formula	case	theory	remark	H(298 K) − ΣH(free reactants, 298 K) [kJ mol⁻¹]
reactant complex of the gas-phase ligand exchange TaH3Cp2 + AlH3 → TaH4Cp + AlH2Cp	singlet	ωB97M-V//ωB97X-D3(BJ)	not checked against measurements	-89.5